{"formula": "InAs", "sg": "#216", "case": "(100) cleavage, cleaved between atomic layers 1.53 Å apart, one surface In-terminated and the other As-terminated", "xc": "r2SCAN+rVV10 on r2SCAN geometries", "remark": "not checked against measurements; may depend on the slab's thickness", "rigid work of separation (both faces together, unrelaxed) [J/m²]": 3.24}
{"formula": "SiO2", "sg": "#92", "case": "(101) cleavage, α-cristobalite structure, cut between atomic planes 0.43 Å apart, with O outermost on both sides", "xc": "r2SCAN", "remark": "not checked against measurements", "rigid work of separation (both faces together, unrelaxed) [J/m²]": 4.69, "peak traction (in rigid separation) [GPa]": 38.1, "opening at the peak traction [Å]": 0.45, "rigid work of separation per broken bond [eV]": 6.19}
{"formula": "SrO", "sg": "#225", "case": "(210) cleavage, interlayer spacing 1.15 Å at the cut, mixed Sr/O termination on both faces", "xc": "PBEsol on rescaled r2SCAN geometries", "remark": "not checked against measurements", "rigid work of separation (both faces together, unrelaxed) [J/m²]": 2.26, "peak traction (in rigid separation, estimated at r2SCAN's peak opening) [GPa]": 13.2}
{"formula": "the fcc Ir(111) / about 10 Å of melt-quenched Ti3SiN4 / fcc Ir(111) junction", "case": "mean of 3 small samples, listed from the bottom up, close-packed rows parallel, the two leads aligned", "xc": "r2SCAN", "remark": "this method missed its lab check; a learned potential made the glass; the film has at least partly crystallized; it has moments that may be an artifact", "rigid work of separation (at the weakest rigid cut) [J/m²]": 3.92, "relaxed work of separation (at the weakest rigid cut) [J/m²]": 2.71}